First-principles data

According to HISS, the (110) surface of Ru4RhPt3 (P4mm) (9.5 Å film) has an electronic density of states near the Fermi level (within about 0.2 eV) of 0.718 states/eV per atom.
According to r²SCAN, the (100) surface plane of In2Cu2Sb (C2/m) (12.9 Å thick) (remark: doubtful: it includes the strain energy of another functional's geometry) has a surface energy γ of 0.53 J/m².
At the r²SCAN level, Sb replacing Mn (Sb_Mn) in MnPbNa2Cl6 (R3) (sublattice concentration 1/4) shows a net μ_spin per cell of 16 Bohr magnetons and a highest spin moment of any atom of 4.575 Bohr magnetons.
At the r²SCAN level, the (10-10) surface plane of Zn3RhCa2 (P63/mmc) (13.8 Å thick) shows a surface energy γ of 0.79 J/m².
According to r²SCAN, a neutral vacancy on the Co sublattice (V_Co) (8-fold site) in Co5Ta4Sb5 (I-4) (28-atom supercell) has a calculated maximum gap around the Fermi energy of 0.875 eV and a calculated energy gap between occupied and unoccupied states of 0.000 eV.
At the GGA-PBEsol level, the (10-10) surface plane of Sn5Mg (P-62m) (9.8 Å thick) shows an electron work function of 3.99 eV.
At the r²SCAN level, K3Cl2I (P-3m1) shows a V/N of 35.2 Å³ per atom.
According to r²SCAN, a neutral Ag-on-Al antisite (5-fold site) in BaAgAl3 (I4mm) (25-atom cell) has an avg. 1NN radial relaxation around the defect (+ outward, − inward) of 0.307 Å and a maximum atomic displacement in the host lattice of 0.406 Å.
At the r²SCAN level, hcp aluminum shows an electronic density of states near the Fermi level (within about 0.4 eV) of 0.388 states/eV per atom.
According to vdW-DF-cx, Cs2HfCl5I (I4mm) (remark: doubtful) has an effective mass of electrons of 1.72 mₑ.
According to MS1, a neutral Pd antisite on the Bi site (Pd_Bi) in BiPdMg2 (P4/mmm) (32-atom supercell) has an electronic density of states near the Fermi level (within about 0.4 eV) of 0.342 states/eV per atom.
According to r2SCAN+SOC, the (001) surface plane of Ga2La3Ge4 (C2/m) (8.5 Å thick) has a calculated band gap E_g of 0.00 eV.
According to HSE, Mo replacing Zr (Mo_Zr) in AlAu2Zr3 (Fd-3m) (sublattice concentration 1/12) has a calculated energy gap between occupied and unoccupied states of 0.000 eV.
According to HSE, B8 aluminum arsenide has an electronic density of states near the Fermi level (within about 0.4 eV) of 0.147 states/eV per atom.
At the r²SCAN level, Ta replacing W (Ta_W) in GaWSrO5 (C2/c) (sublattice concentration 1/4) shows a lattice parameter a of 6.891 Å, a unit cell dimension b of 9.173 Å, a c lattice constant of 7.476 Å, an average nearest-neighbor distance at the 6-coordinate dopant site of 1.987 Å and a ΔV/V (per-atom volumes) of 0.725 %.
According to r²SCAN, a neutral Hf antisite on the Cu site (Hf_Cu) (11-fold site) in Al2Cu4HfSr (P-6m2) (32-site supercell, all Δμ = 0 relative to the elemental phases) has a defect formation energy of 1.75 eV.
At the HSE level, the (010) surface plane of CaP4 (P21/c) (5.2 Å thick) shows an electron affinity of 4.39 eV.
At the TM level, the (110) surface plane of Al2Cs2P2S (C2/m) (11.2 Å thick) (remark: doubtful: it includes the strain energy of another functional's geometry) shows a surface energy γ of 0.44 J/m².
At the r²SCAN level, a thin (100)-oriented layer of AlGa2Ta (thickness ≈ 11 Å, indexed as {110} in the underlying tetragonal cell, Cd substituted for the outermost Al) shows an electronic density of states near the Fermi level (within about 0.2 eV) of 0.446 states/eV per atom.
At the HSE level, Ir replacing Pt (Ir_Pt) in L12 Ni3Pt (Pm-3m) (sublattice concentration 1/8) (remark: doubtful: it includes the strain energy of another functional's geometry) shows a substitution energy of -1.40 eV.
According to PET-OMAD-S (machine-learned potential), the (010) surface plane of Pb5SSe3Te (Cm) (8.7 Å thick) has a surface energy γ of 0.33 J/m².
At the HSEsol level, TiVO4 (Imm2) shows a highest spin moment of any atom of 0.856 Bohr magnetons.
At the r2SCAN+D3(BJ) level, the (10-10) surface of Ca3CuIn3Si2 (P-62m) (12.5 Å film) shows an electron work function of 3.13 eV.
According to HSE, N substituting for O in a sheet of NiO2 (1 in 24) has a calculated maximum gap around the Fermi energy of 2.239 eV, a calculated energy gap between occupied and unoccupied states of 2.239 eV, a net μ_spin per cell of 1 Bohr magnetons and a highest spin moment of any atom of 0.650 Bohr magnetons.